Simulation summary

Calculations on yttrium scandate [R-3, #148] (temperature: 300) with Boltzmann equation in PET-MAD, on a structure that the potential relaxed and DFT didn't yield a relative weight of the Wigner coherence term in κ_lat at 300 K (BTE with an ML interatomic potential) of 5.00 %, a τ_4ph⁻¹/τ_tot⁻¹ for heat-carrying phonons at T = 300 K (machine-learned potential, Boltzmann equation) of 4.0 %, a Λ_50 at 300 K (phonon BTE, MLIP) of 64.9 nm, a 300 K lattice thermal conductivity (LTC) along a from the Peierls–Boltzmann equation using a machine-learned potential of 9.66 W m⁻¹ K⁻¹, a lattice thermal conductivity κ_b at 300 K from BTE calculations with an ML potential of 9.66 W m⁻¹ K⁻¹ and a κ_L,c(300 K) from MLIP + phonon BTE of 9.81 W m⁻¹ K⁻¹. When YScO3 (cubic sesquioxide, Ia-3) is measured, the thermal conductivity is 4.1 W/(m K) (single crystal, undoped).